Computed values

Within rVV10, a 2D sheet of Bi2Sb4S4Te5 (Cm, no. 8) (1 ML) is found to have a CBM depth below vacuum of 4.83 eV.
Within DFT-PBEsol, the (010) surface plane of ordered AlP0.4As0.4Sb0.2 (Cm, no. 8) (film thickness 6.0 Å) is found to have a CBM depth below vacuum of 5.17 eV.
Within HSE12s, a sheet of Mo2S3Te (C2/m) (2 layers) is found to have a CBM depth below vacuum of 4.74 eV.
Within DFT-HSE06, the (110) surface plane of CaPtP (Pmc2_1, no. 26) (film thickness 11.5 Å) is found to have a CBM depth below vacuum of 3.45 eV.
The (010) surface plane of SrYAuSe3 (P2_1/m, no. 11) (film thickness 6.1 Å) was studied in DFT-PBEsol, where its CBM depth below vacuum equals 3.53 eV.
The (0001) surface plane of hexagonal potassium bismuthide (P6_3/mmc, no. 194) (film thickness 10.9 Å) was studied in MS1, where its CBM depth below vacuum equals 1.87 eV.
Within DFT-PBEsol, the (11-20) surface of CdHg3ZnTe5 (R3m) (9.1 Å film) is found to have a CBM depth below vacuum of 4.11 eV.
A (11-20) film of PbSnTe2 (about 9 Å thick ({110} on the underlying cubic axes), with S for the outermost Te) was studied in DFT-PBEsol, where its CBM depth below vacuum equals 3.71 eV.
Within HISS, the (110) surface plane of Hg2As3Br (C2/c, no. 15) (film thickness 12.1 Å) is found to have a CBM depth below vacuum of 4.31 eV.
Within DFT (LDA), the (10-10) surface plane of AcOH (R-3m, no. 166) (film thickness 3.6 Å) is found to have a CBM depth below vacuum of 2.39 eV.
The (010) surface of Sr2CoReO6 (P21/c) (5.5 Å film) was studied in HISS (remark: not the ground state; doubtful), where its CBM depth below vacuum equals 2.85 eV.
Within DFT-PBEsol, the (11-20) surface plane of HgZn2S2Se (R3m, no. 160) (film thickness 9.8 Å) is found to have a CBM depth below vacuum of 4.28 eV.
Within DFT-r2SCAN, the (010) surface of Ca6SeTe5 (C2/m) (6.6 Å film) is found to have a CBM depth below vacuum of 2.83 eV.
The (010) surface plane of MgMnBi2S4Cl2 (C2/m, no. 12) (film thickness 7.7 Å) was studied in N12-SX (remark: not the ground state), where its CBM depth below vacuum equals 3.55 eV.
Within DFT-r2SCAN, the (11-20) surface plane of TlSbTeO6 (P312, no. 149) (film thickness 10.6 Å) is found to have a CBM depth below vacuum of 4.83 eV.
Within DFT-r2SCAN, the (0001) surface plane of AcAt3 (P6_3/m, no. 176) (film thickness 12.3 Å) is found to have a CBM depth below vacuum of 3.03 eV.
Within TASK, the (110) surface plane of B2PAs (I-42d, no. 122) (film thickness 6.6 Å) is found to have a CBM depth below vacuum of 4.58 eV.
The (110) surface of NaLiZnSe2 (C2/m) (3.8 Å film) was studied in HISS, where its CBM depth below vacuum equals 2.23 eV.
The (100) surface plane of Rb2NaMnF6 (I4/mmm, no. 139) (film thickness 11.7 Å) was studied in DFT-PBEsol, where its CBM depth below vacuum equals 4.17 eV.
Within HISS, the (11-20) surface of Ga5NP3As (R3m) (7.5 Å film) is found to have a CBM depth below vacuum of 3.70 eV.
The (110) surface plane of Fr2RbLuF6 (Fm-3m, no. 225) (film thickness 6.8 Å) was studied in HISS, where its CBM depth below vacuum equals 1.33 eV.
Within DFT-r2SCAN, the (11-20) surface of GaB2P2Sb (P3m1) (9.0 Å film) is found to have a CBM depth below vacuum of 4.52 eV.
Within SG4, the (100) surface of AgBiSF2 (Cmcm) (7.6 Å film) is found to have a CBM depth below vacuum of 3.19 eV.
A sheet of Th2S2SeH2 (R-3m) (1 layer) was studied in HSEsol, where its CBM depth below vacuum equals 4.29 eV.